Calculated properties

With HSE06, we obtain for BKO2 (space group R-3m) a net magnetic moment of 0.00 μB per atom. With vdW-DF-cx, we obtain for AsBa2Br (space group R-3m) a net magnetic moment of 0.00 μB per atom. Calculations on AlF4Tl (space group P4/mmm) with r2SCAN+rVV10 yield a net magnetic moment of 0.00 μB per atom. With r²SCAN, we obtain for BBeGa2Th (space group I4mm) a net magnetic moment of 0.00 μB per atom. Calculations on AlGeNa2 (space group P4/nmm) with r²SCAN yield a net magnetic moment of 0.00 μB per atom. With r²SCAN, we obtain for CaHfNa2O4 (space group C2) a net magnetic moment of 0.00 μB per atom. With HSE06, we obtain for CaO3Tl4 (space group R-3m) a net magnetic moment of 0.00 μB per atom. Calculations on CrO3 (space group Ama2) with r²SCAN yield a net magnetic moment of 0.00 μB per atom. Calculations on GaNi3Y3 (space group Cmcm) with r2SCAN+rVV10 yield a net magnetic moment of 0.00 μB per atom. Calculations on Li2Pb (space group Cmcm) with PBE yield a net magnetic moment of 0.00 μB per atom. Calculations on LiTbCr2O8 (space group P-4n2) with r²SCAN (remark: 4f moments left out) yield a net magnetic moment of 0.00 μB per atom. Calculations on Cl3LiZr (space group P-6) with r2SCAN+D4 yield a net magnetic moment of 0.00 μB per atom. With PBEsol, we obtain for H2Sc3Si3 (space group Cmcm) a net magnetic moment of 0.00 μB per atom. Calculations on Lu4NiGa12 (space group Im-3m) with r²SCAN yield a net magnetic moment of 0.00 μB per atom. Calculations on BaHgRb2Sb2 (space group Pmc21) with r2SCAN+rVV10 yield a net magnetic moment of 0.00 μB per atom. With r²SCAN, we obtain for HfIr2Mg (space group P4/mmm) a net magnetic moment of 0.00 μB per atom. With r2SCAN+rVV10, we obtain for kesterite Cu2GeTe4Zn a net magnetic moment of 0.00 μB per atom. With vdW-DF-cx, we obtain for O3SnZr (space group R-3) a net magnetic moment of 0.00 μB per atom. Calculations on BeLi4P2 (space group R3m) with HSE06 yield a net magnetic moment of 0.00 μB per atom. Calculations on As2Sr2Zn (space group Ibam) with r2SCAN+rVV10 yield a net magnetic moment of 0.00 μB per atom. With r²SCAN, we obtain for AlCuLi2 (space group Fm-3m) a net magnetic moment of 0.00 μB per atom. With r2SCAN+rVV10, we obtain for CrS4SnTl (space group Pm) a net magnetic moment of 0.00 μB per atom. With r²SCAN, we obtain for HMgN (space group P3m1) a net magnetic moment of 0.00 μB per atom. Calculations on AgAsK2 (space group Cmcm) with r2SCAN+rVV10 yield a net magnetic moment of 0.00 μB per atom.